{"compound": "gaseous SeO2(OH)", "system": "name: hydroxodioxoselenium", "method": "ωB97X-D3(BJ)", "smallest selenium–oxygen internuclear separation (central atom to ligand) [Å]": 1.611, "maximum Se–O distance (central atom to ligand) [Å]": 1.762, "smallest angle between two Se–O bonds at the same Se atom [deg]": 105, "∠(O–Se–O)_max [deg]": 120}
{"compound": "gaseous SeO2Cl2⁺", "system": "doublet, cation of: dichlorodioxoselenium", "method": "ωB97X-D3(BJ)", "smallest selenium–oxygen internuclear separation (central atom to ligand) [Å]": 1.570, "maximum Se–O distance (central atom to ligand) [Å]": 1.722, "Se–Cl distance (center to ligand) [Å]": 2.061, "Cl–Se–Cl interatomic angle [deg]": 105, "smallest Cl–Se–O valence angle [deg]": 105, "largest angle subtended at Se by Cl and O [deg]": 117}